* AlSr [C2/m]: DFT (PBEsol) average DOS within approximately ±0.4 eV of the Fermi level 0.740 states/eV per atom
* Ir2BaBP [I4mm], neutral B_P defect, 25-atom cell, chemical potentials of the pure elements: r²SCAN+SOC (remark: doubtful: it includes the strain energy of another functional's geometry) defect formation enthalpy ΔH_f 1.0 eV
* CuBaTeO6(11-20) surface [P312], film 7.7 angstroms in thickness: SevenNet-0 (machine-learned potential) γ_surf 0.7 J/m^2
* Ga2NiY(001) surface [Cmcm], film 13.1 angstroms in thickness: PET-OMat-S (machine-learned potential) γ_surf 1.3 J/m^2
* Cu3Au-type Ir3Ti: r²SCAN+rVV10 average DOS within approximately ±0.2 eV of the Fermi level 0.636 states/eV per atom, average Fermi velocity 4.972 10⁵ m/s
* Sc2TeS [P6_3/mmc]: DFT (r2SCAN) lattice constant a 3.852 Å, lattice parameter c 13.10 Å, density ρ 4.925 g/cm³, mean nearest-neighbour distance 2.681 Å, minimum distance between any two atoms 2.588 Å
* NiAuSn6 [R-3], (10-10) surface, 9.2 Å film: hybrid DFT (HSE06) (remark: doubtful: it includes the strain energy of another functional's geometry) γ_surf 0.4 J/m^2
* Zn2HfO4 [Pbam], (010) surface, 14.4 Å film: r²SCAN+rVV10 calculated direct band gap 3.305 eV
* GaNi2AgF8 [Cmmm], neutral V_F defect (4-fold site), 24-atom host supercell: DFT (r2SCAN) total magnetization of the cell 7 μB, maximum local spin moment 1.757 μB
* TaVO5 [Pnma], C substituting for O (site 3 of 4), 1 in 20: DD-RSH-CAM calculated largest gap near E_F 3.567 eV, calculated E_LUMO − E_HOMO 3.567 eV, total magnetization of the cell 2 μB
* CuPd2Hf [P4/mmm], neutral V_Pd defect, 32-atom cell, chemical potentials of the pure elements: DFT (r2SCAN) defect formation enthalpy ΔH_f 2.5 eV
* VNbO4 [C2/c], Ni substituting for V, 1 in 4: AM05 (remark: doubtful: the moment doesn't fit the electron count, so bands are partly filled on this k-mesh) total magnetization of the cell 6.819 μB, maximum local spin moment 1.482 μB